* In$_{4}$Al$_{2}$As$_{5}$Sb (Cm), +2% biaxial strain in the (100) plane: hybrid DFT (HSE06) calculated energy gap 0.69 eV
* In$_{2}$Al$_{4}$NP$_{5}$ (Cm), +1.5% uniaxial strain along [100], other dimensions held: DFT (r2SCAN) avg. NN distance r$_{NN}$ 2.262 Å, shortest In nearest-neighbour distance 2.250 Å, first-shell In bond distance (max.) 2.554 Å